- 4H-germanium(0001) slab, slab thickness 19.7 Å, H-passivated: r2SCAN calculated min. direct gap 0.396 eV
- HgCd₂S₂Se(112̄0) slab (P3m1, No. 156), slab thickness = 6.4 Å: HSE06@PBE conduction band minimum below the vacuum level 4.23 eV